Task: estimate the PET-OMAD-S (machine-learned potential) result for shandite-type In₂Ni₃Se₂ (+1% uniaxial deformation along [11̄00]).
Answer: cell volume per atom 17 Å³ per atom